Simulation summary

Ni₂Si (Pnma), (102) surface, outer planes as cut: Si/Si/Si/Ni at depths of 0.0/0.1/0.2/0.4 Å, axes: 5.0 × 3.7 × 7.0 Å
functional: r2SCAN+rVV10//rev-vdW-DF2
remark: not checked against measurements
surface energy per unit area (at mid-range chemical potentials): 2.47 J/m^2

CH₃C(C)CH(ads) on Al₃Ti(110) with Al termination
functional: r2SCAN+rVV10//rev-vdW-DF2
remark: the same calculation in rev-vdW-DF2 missed its lab check
formation energy ΔEf with respect to gaseous CH₄ and H₂: 4.60 eV

clean (010) face of orthorhombic NiSi (Pnma, shortest axis b), surface Si atom (bonded to 4 Ni and Si, and to F of the adsorbate; 0.1 Å above the adsorbate-free surface's top heavy atom) beside reacted BF3 (split into BF2 (on Si) and F (on Si)), adsorbate coverage of 0.89 per nm²
functional: r2SCAN+rVV10
remark: the thin slab distorts; the surface is metastable, as it has a lower form; other products may be lower
distance from Si to its nearest bonded Ni neighbour: 2.26 angstrom
Si-Ni bond length (max): 2.44 angstrom
Si-Si bond distance: 2.49 angstrom
Si–F bond length to the adsorbate: 1.61 angstrom

gas-phase reaction AsH2(iBu) → AsH2 + iBu
functional: a collision-limit estimate on ωB97M-V//PBE0-D3(BJ)
remark: not checked against measurements
upper bound on log10(k∞/s⁻¹) at 200 °C: -8.9
upper bound on log10(k∞/s⁻¹) at 300 °C: -4.0
upper bound on log10(k∞/s⁻¹) at 400 °C: -0.6

free-standing TiS₃ monolayer with Re at the Ti site
functional: rev-vdW-DF2
remark: a shallow level, mostly set by the cell's size; depends on the cell's size; such values missed their lab check
(+/0) donor level above the valence band: 0.07 eV
(+/0) donor level below the conduction band: 0.23 eV
(+1/0) charge transition level relative to the vacuum level: -5.51 eV

the Cu adatom on fcc Cu(311), ideal cut
functional: RPBE + transition-state theory with r2SCAN vibrations
remark: the same calculation in r2SCAN missed its lab check
log10 of the surface-defect hopping diffusivity in cm²/s at 300 °C, transverse to [01̄1]: -8.1
log10 of the surface mass-transport diffusion coefficient δD across [01̄1] in cm³/s at 100 °C: -22.3
log10 of the surface mass-transport diffusion coefficient δD across [01̄1] in cm³/s at 300 °C: -17.5
log10 of the surface mass-transport diffusion coefficient δD across [01̄1] in cm³/s at 400 °C: -16.2

near-interface O vacancy in Al₂O₃/GaN(0001), depth 4.8 Å in a-Al₂O₃ from interface 1 with the Ga face (0001) of GaN, site with 3 Al neighbours
functional: HSE06
remark: one site in one model; a metastable level; not converged with the cell's size; a lower structure may be missing; this method missed its lab check
ε(+2/+1) − E_VBM, GaN: 2.52 eV
CTL (+2/+1) depth below the GaN CBM: 0.69 eV
defect level (+2/+1) above EV of a-Al₂O₃: 3.45 eV
trap level (+2/+1) below EC of a-Al₂O₃: 1.99 eV

gas-phase reaction WOCl4(thf) → WOCl4 + THF, thf: tetrahydrofuran
functional: r2SCAN-D4//PBE0-D3(BJ)
remark: this method missed its lab check
bond dissociation enthalpy at 298 K: 76.2 kJ mol⁻¹

MoOCl₄ adsorbed on hydroxylated monoclinic HfO₂(1̄11) with 2.3 × 10¹⁴ terminal and 2.3 × 10¹⁴ bridging OH per cm², adsorbed without dissociation, 0.76/nm²
functional: rev-vdW-DF2//r2SCAN+rVV10
remark: not checked against measurements; partly dissociated, with a bond stretched by over 18%; a bond of the surface opens
adsorbate binding energy Eb (more negative = stronger binding): -2.14 eV

surface site with coordination number 5 on α-AlF₃(011̄2), reaction Al* + 3 F* + 2 C2H6(g) → Al vacancy + AlF(C2H5)2(g) + 2 HF(g) at a top Al atom (originally bonded to 5 F), 1.92 nm² surface cell
functional: ωB97M-V//r2SCAN+rVV10
remark: r2SCAN+rVV10 missed its lab check on which materials etch
overall energy of reaction per atom etched: 9.34 eV

HfSiO₄ (amorphous), one Kr atom, one amorphous cell, at its Hf3Si4O7 ring bottleneck, nearest atom 1.94 Å from the center in the gas-free matrix, minimum penetrant–matrix distance Kr–O 2.53 Å
functional: PBE0-D3(BJ) on r2SCAN+rVV10 geometries
remark: not checked against measurements; a learned potential made the glass; bonds of the glass change
permeation energy barrier ΔE_perm (top of the easiest pathway through the glass, with the free gas as zero): 2.67 eV
percolation barrier for diffusion through the glass, measured from the deepest site: 2.44 eV

C6* chain scission to 2 CCC* over Al-terminated Al₃Ta(110), chain-C6: a chain of bare carbon atoms
functional: harmonic transition-state theory on r2SCAN+rVV10//rev-vdW-DF2
remark: the same calculation in rev-vdW-DF2 missed its lab check on barriers
log10(kf/s⁻¹) at 200 °C: 1.6
log10(kf/s⁻¹) at 300 °C: 3.6
log10(kf/s⁻¹) at 400 °C: 5.0
base-10 logarithm of the per-site reverse rate constant in s⁻¹ at 300 °C and unit coverages: -18.0